Simulation summary

Calculations on the ZnZr3O(130) surface (Cmcm) with LDA yield an E_surf of 1.79 J/m^2.
Calculations on Ba5Al6O14 (Cmc21) with r²SCAN yield a self-trapped hole level depth of 1.98 eV, an energy gain upon hole self-trapping of 0.83 eV and a depth of the self-trapped hole level on O of 1.98 eV.
Calculations on Zr2NaCl6F2 (Immm) with r2SCAN+rVV10 yield a cell volume per atom of 23.4 A^3/atom.
Calculations on BN (F-43m) with G₀W₀@r2SCAN yield a calculated minimum direct gap minus fundamental gap from G0W0, excluding exciton binding of 5.02 eV.
With r²SCAN, we obtain for Cu2Hf3Ge3 (Cmcm) a crystal elongation from the Wulff construction of 1.01, a flatness of the equilibrium crystal shape of 1.083, a dominant facet family's share of the equilibrium crystal shape (ECS) area of 33 %, a Wulff-shape surface energy Σγ_hkl A_hkl/ΣA_hkl of 1.61 J/m^2, an E_form (5 nm NP) of -0.347 eV/atom and a sphericity of the Wulff shape of 0.93.
With r²SCAN, we obtain for In5CdO8 (F-43m) a K_0 of 146 GPa.
With HSE, we obtain for PtSeS (P3m1) a calculated lowest direct bandgap of 1.17 eV.
With r²SCAN, we obtain for YV6Ge6 (P6/mmm) a calculated density of 6.92 g/cm³, an energy relative to competing phases of 0 meV/atom, an E_coh per atom of 4.73 eV/atom and a density of states at the Fermi energy of 0.28 per eV per atom.
Calculations on Ag24Mg7CdF48 (P-1) with HSE yield a calculated bandgap of 1.60 eV.
With DD-r2SCANH, we obtain for C4S2F12 (P2_1/c) a DD-r²SCANH direct–fundamental gap difference E_g,dir − E_g of 0.00 eV.
Calculations on TaZrSe4 (P2/m) with r2SCAN+rVV10 yield an energy cost of exfoliation per unit area (ΔE_exf) of 21.3 meV Å⁻² and an exfoliation energy per unit area without the van der Waals term of 4.96 meV Å⁻².
With GGA-PBEsol, we obtain for Ba7TiO2(O2)7 (Cm) a calculated density of 5.49 g/cm³ and an energy relative to competing phases of 131 meV/atom.
With r²SCAN, we obtain for the point defect Ga_i in Ni7Fe (Fm-3m) (remark: with one Fe atom pushed out of its site) a relaxation volume of one Ga interstitial of 21.8 Å³.
Calculations on ZrPdCu (I4mm) with r²SCAN yield a formation energy from the elements of -0.51 eV/atom.
Calculations on the (001) surface of NpAs2 (P4/nmm) with r2SCAN+rVV10 yield a vacuum work function of 4.89 eV.
Calculations on δ-MoN (P63mc) with r2SCAN+rVV10 yield a net spin moment of 0.00 μB/atom.
With r²SCAN, we obtain for Cu3Ca2Ge5 (Ibam) an average energy of a set of vacancies of 0.75 eV.
Calculations on the Rh2YGe2(103) surface (I4/mmm) with r²SCAN yield a vacuum work function of 4.33 eV.
Calculations on Zn16Si8O31Se (P1) with r2SCANh yield a calculated bandgap of 2.98 eV.
With r2SCAN+D4, we obtain for BSe (R-3m) a modulus of rigidity (G) of 38 GPa and a Young's modulus E of 91 GPa.
With r2SCAN+U, we obtain for Mo2(PO4)(P2O7) (C2) a K_0 of 80 GPa.
Calculations on the (100) surface of NiV2O6 (P42/mnm) with r2SCAN+U+rVV10 yield an ionization potential (IP) of 7.82 eV.
Calculations on ordered Mg0.75Cd0.25Se (P-43m) with r²SCAN yield a calculated lowest direct bandgap of 2.61 eV.
With r2SCAN+D4, we obtain for AuAgCl4 (C2/c) a formation energy from the elements of -0.57 eV/atom.
With r2SCAN+rVV10, we obtain for Sc3AlSi2 (Immm) a net spin moment of 0.00 μB/atom.
Calculations on RuZr63 (Im-3m) with r²SCAN yield a cell volume per atom of 23.0 A^3/atom.
Calculations on Fe13Si3 (Pm-3m) with r²SCAN yield a largest atomic magnetic moment of 2.85 Bohr magnetons, a μ_0M_s of 2.01 T, an absolute value of the spin polarization at E_F of 48 % and a magnetic energy difference ΔE = E_other − E_FM (lowest-energy other order) of 94 meV per magnetic atom.
Calculations on YAP (AlYO3) with r2SCAN0 yield a calculated lowest direct bandgap of 8.60 eV, a calculated density of 5.44 g/cm³ and an energy relative to competing phases of -8 meV/atom. In experiments on AlYO3 (Pnma), the density is 5.35 g/cm³ (orthorhombic perovskite).
Calculations on the (170) surface of CaCuIn2 (Cmcm) with GGA-PBEsol yield a vacuum work function of 3.33 eV.
With r²SCAN, we obtain for Ni3YP2 (C2/m) a calculated density of 6.79 g/cm³, an energy relative to competing phases of 9 meV/atom, an E_coh per atom of 5.13 eV/atom and a density of states at the Fermi energy of 0.50 per eV per atom.
With r²SCAN, we obtain for the neutral point defect Vac_In in InLa3Te6 (Cmc2_1) (in the indium-rich limit) an E_f of 3.22 eV.
Calculations on Y24Al7OsO48 (Cm) with r²SCAN (remark: the magnetic order is undecided) yield a net spin moment of 0.01 μB/atom.